Calculated properties

formula  functional  Si-Br distance (reacting bond in the first reactant) [Å]  Si-Br Mayer bond order (reacting bond in the first reactant)  Hirshfeld charge on the Si in the first reactant [e]  Al-H distance (reacting bond in the second reactant) [Å]  Al-H Mayer bond order (reacting bond in the second reactant)  Hirshfeld charge on the Al in the second reactant [e]
vapor-phase conversion of SiBr₄ and AlH(CH₃)₂ into SiHBr₃ and Al(CH₃)₂Br by exchange of ligands  ωB97X-D3(BJ)  2.18  1.26  0.25  1.59  0.94  0.55